Computed values

compound, symmetry, system, method, remark, result, experiment
MnFeAs, P4/nmm, +3% uniaxial strain along [110], PBE, -, DOS within ~0.4 eV of EF 0.736 states/eV per atom; largest atomic spin magnetic moment 3.343 μB; energy relative to the unstrained structure 7.005 meV per atom; σ_uniaxial (tensile > 0) 4.923 GPa, "unstrained MnFeAs (P4/nmm): ordered moment = 3.6 μB (for Mn, neutron diffraction)"
TaAl5, P6322, -, LAK, doubtful, DOS within ~0.4 eV of EF 0.424 states/eV per atom, -
ordered Mg0.5Hg0.5Te, Fd-3m, -, LDA, -, DOS within ~0.4 eV of EF 0.463 states/eV per atom, -
Ti3NbO8, P2/m, -1.5% biaxial strain in the (100) plane, rVV10, doubtful, DOS within ~0.4 eV of EF 0.310 states/eV per atom, -
CoIn3, P4_2/mnm, on the lattice of RhIn3, PBEsol, -, DOS within ~0.4 eV of EF 0.544 states/eV per atom, -
NbW2MoSe8, Pmm2, -, LDA, "doubtful: the average over energy may be far from the value at the Fermi level itself, and can even change the other way", DOS within ~0.4 eV of EF 0.269 states/eV per atom, -
pyrite IrTe2, -, +3% uniaxial strain along [111], PBE, -, DOS within ~0.4 eV of EF 0.670 states/eV per atom; energy relative to the unstrained structure 7.751 meV per atom; σ_uniaxial (tensile > 0) 3.552 GPa, -
WVO4, Cmmm, spins alternating (110) planes, PBEsol, -, DOS within ~0.4 eV of EF 0.492 states/eV per atom; largest atomic spin magnetic moment 1.542 μB, -
Sn2Si4CGe5, Cm, -, MS2, -, DOS within ~0.4 eV of EF 0.101 states/eV per atom, -
TaCuAl10, R-3, +2% uniaxial strain along [0001], rSCAN, -, DOS within ~0.4 eV of EF 0.415 states/eV per atom; energy relative to the unstrained structure 2.627 meV per atom; σ_uniaxial (tensile > 0) 2.517 GPa, -
W2MoCrC4, Pmm2, Pmm2 order with 22% unlike pairs, WC, -, DOS within ~0.4 eV of EF 0.234 states/eV per atom; energy per atom referenced to the Pmm2-ordered phase with 44% unlike pairs 1.331 meV per atom, -
Pd3Rh3SbBi5, Cm, -, LDA, -, DOS within ~0.4 eV of EF 0.593 states/eV per atom, -
HfZrTa2Te8, P2/m, -1.2% uniaxial strain along [010], PBE+D3(BJ), -, DOS within ~0.4 eV of EF 0.479 states/eV per atom; energy relative to the unstrained structure 1.076 meV per atom; σ_uniaxial (tensile > 0) -1.100 GPa, -
AuAlS2, P4/mmm, -1% biaxial strain in the (010) plane, LDA, -, DOS within ~0.4 eV of EF 0.318 states/eV per atom, -
CoPt2Ni3Si6, P4mm, +1% biaxial strain in the (001) plane, PBEsol, -, DOS within ~0.4 eV of EF 0.300 states/eV per atom; energy relative to the unstrained structure 2.479 meV per atom; mean in-plane normal stress in the tension-positive convention 3.245 GPa, -
NbVO4, Pmn2_1, -, r²SCAN+rVV10, -, DOS within ~0.4 eV of EF 0.365 states/eV per atom; spin polarisation in the vicinity of the Fermi level 80.81 %; largest atomic spin magnetic moment 1.747 μB, -
Ta5Ge3, I4/mcm, -, PBE, -, DOS within ~0.4 eV of EF 0.389 states/eV per atom, -
Ta2Mo2SeTe7, Pm, -, r²SCAN+rVV10, -, DOS within ~0.4 eV of EF 0.420 states/eV per atom, -
Ta5VC6, P-3m1, +3% uniaxial strain along [11-20], PBEsol, -, DOS within ~0.4 eV of EF 0.378 states/eV per atom, -
ordered Zr0.25Ti0.75Si2, C222, -, PBEsol, -, DOS within ~0.4 eV of EF 0.352 states/eV per atom, -
Fe2Ga, Cmmm, at 6 GPa, PBEsol, -, DOS within ~0.4 eV of EF 0.886 states/eV per atom; largest atomic spin magnetic moment 1.854 μB, -
In6N5P, P3m1, -, PBE+D3(BJ), -, DOS within ~0.4 eV of EF 0.070 states/eV per atom, -
GeYGa3Te7, P3m1, -, rVV10, -, DOS within ~0.4 eV of EF 0.458 states/eV per atom, -
Nb4C3Hf, P6_3/mmc, +1.5% biaxial strain in the (0001) plane, PBEsol, -, DOS within ~0.4 eV of EF 0.598 states/eV per atom; energy relative to the unstrained structure 8.385 meV per atom; mean in-plane normal stress in the tension-positive convention 6.967 GPa, -